DFT results

Mg4CuZn in I422, (100) surface, 9.8 Å film
functional: r2SCAN+D3(BJ)
γ_surf: 1.27 J m-2

HfPdSi in P21/m, (010) surface, 5.8 Å film
functional: DFT-PBEsol
γ_surf: 2.46 J m-2

Nb3 Ta2 Zr1 in No. 123, (110) face, 7.0 Å thick
functional: hybrid DFT (HSE06)
remark: doubtful: it includes the strain energy of another functional's geometry
γ_surf: 2.15 J m-2

Mo1 O4 Ta1 in No. 65, (100) face, 6.9 Å thick
functional: BEEF-vdW
remark: doubtful: it includes the strain energy of another functional's geometry
γ_surf: 0.96 J m-2